DFT results

## 4H-carborundum (P6_3mc, no. 186), S at the Si position, 4H polytype, charge 0, Cs symmetry, atom: the defect's S, with 3 C as neighbours
DFT (r2SCAN) results
single-atom spring constant k_max along the stiffest direction with all other atoms clamped: 24.0 eV/Å²
middle eigenvalue of the on-site force-constant matrix with all other atoms held fixed: 23.9 eV/Å²
lowest eigenvalue of the single-atom Hessian (all other atoms frozen): 11.5 eV/Å²